{"compound": "amorphous SiO₂ surface bearing 4.1 OH per square nanometer", "system": "etch step (*O)3SiF + SF4(g) → (*O)2SiF2 + *OSF3 (SF4 breaking the Si-O back bond), site: Si, initial bonds: F 1.58 Å, O 1.60 Å, O 1.61 Å, O 1.63 Å, bond broken: 1.60 Å, cell area: 1.45 nm²", "method": "transition-state theory on HSE06-D3(BJ)//r2SCAN+rVV10 with a CCSD(T) cluster correction", "remark": "r2SCAN+rVV10 missed its lab check on barriers; one patch of a glass that a learned potential made; one site of one small amorphous model; the reference surface relaxed to a lower form; the surface is metastable, as it has a lower form", "decadic logarithm of the barrier-crossing frequency per vacant site in s⁻¹ from the gas at 1 Torr and 25 °C": -9.4, "decadic logarithm of the barrier-crossing frequency per vacant site in s⁻¹ from the gas at 1 Torr and 250 °C": -5.1, "decadic logarithm of the barrier-crossing frequency per vacant site in s⁻¹ from the gas at 1 Torr and 600 °C": -2.7, "log10(k/s⁻¹) for barrier crossing from the adsorbed state at 25 °C": -6.0, "log10(k/s⁻¹) for barrier crossing from the adsorbed state at 250 °C": 1.5, "log10(k/s⁻¹) for barrier crossing from the adsorbed state at 600 °C": 5.5}